First-principles data

| crystal | space group | system | functional | remark | result |
|---|---|---|---|---|---|
| RuGaH₆ | R3̄ | - | DFT (PBEsol) | - | N(E) within ~0.2 eV of EF 0.513 states/eV per atom; near-EF spin polarization -72.22 %; largest atomic spin magnetic moment 0.432 μB |
| GaAl₄BP₆ | P3m1 | lattice parameters set to GaAl₄BAs₆ values | MGGAC | - | calculated smallest direct gap 1.357 eV |
| Ti₂Ru₂CoCuAl₂ | P4̄m2 | - | DFT-LDA | - | N(E) within ~0.2 eV of EF 0.515 states/eV per atom; VRH shear modulus G 90.61 GPa; Hill Young's modulus EH 238.2 GPa; elastic stiffness coefficient c11 348.7 GPa; elastic stiffness coefficient c12 124.0 GPa; elastic stiffness coefficient c13 171.4 GPa |
| NbPtIn | P6̄2m | - | r2SCAN meta-GGA | - | formation energy -0.37 eV per atom |
| MnCu₂ | Immm | - | PET-OMat-S (machine-learned potential) | doubtful: it relaxed to a cell whose proportions differ from the given one's by over 8% | VRH shear modulus G 38.70 GPa; Hill Young's modulus EH 105.3 GPa; Hill-averaged Poisson ratio 0.360; polycrystalline longitudinal elastic wave velocity vl 4.713 km/s; aggregate shear-wave velocity VS 2.203 km/s; Debye temperature ΘD from the average sound velocity 317.1 K |
| O1-NiO₂ | - | [112̄0]–[11̄00] shear strain: +1.12% | rev-vdW-DF2 | doubtful | electron effective mass m* 0.75 m₀ |
| Lu₂AlNbO₇ | Cm | (001) in-plane biaxial strain of -0.8% | HSE06@PBE | - | calculated energy band gap 6.33 eV |
| Ba₄Sr₃MgSn₄ | Pm | - | r2SCAN0 | - | calculated energy band gap 1.21 eV |
| C4H4N2O3 | P-1 | at 6 GPa | HSE06+D3 | - | calculated smallest direct gap 3.609 eV |
| SrLiTeF | P4/nmm | - | r2SCAN meta-GGA | doubtful | electron effective mass m* 0.39 m₀ |
| Cd₄Zn₃S₆Se | R3m | - | PET-OMat-S+D3(BJ) (machine-learned potential) | - | elastic stiffness coefficient c44 17.31 GPa; Hill-averaged Poisson ratio 0.350; polycrystalline longitudinal elastic wave velocity vl 4.354 km/s; aggregate shear-wave velocity VS 2.093 km/s; Debye temperature ΘD from the average sound velocity 246.0 K |
| ordered In₀.₂₅Ga₀.₇₅BSe₂ | P3m1 | - | MACE-MPA-0+D3(BJ) (machine-learned potential) | without LO-TO splitting | highest Γ-point phonon frequency 661 1/cm |